Computed values

bare Mo(110), surface Mo atom (bonded to 10 Mo, and to 2 C of the adsorbate; 0.2 Å above the adsorbate-free surface's top heavy atom; one of 2 alike) beside intact adsorbed Cr(CO)6, coverage 0.89 per nm² by r2SCAN+rVV10 => shortest Mo–Mo bond 2.71 angstrom, length of the longest molybdenum–molybdenum bond 3.23 angstrom, r(Mo_surf–C_ads) 2.29 angstrom